According to r2SCAN meta-GGA, Ga3Fe5N in I4mm (remark: doubtful: it includes the strain energy of another functional's geometry) has an enthalpy of mixing ΔH_mix from the I4/mmm end members Fe8N and Ga8N of 29.32 meV per atom.